r2SCAN predicts that Be at the Σ5 (210)[001] symmetric tilt grain boundary in bcc Mo (one solute atom per 0.89 nm²) (remark: this method missed its lab check) has a segregation energy at the preferred site with respect to the substitutional position in bulk Mo (negative = exothermic) of -1.53 eV.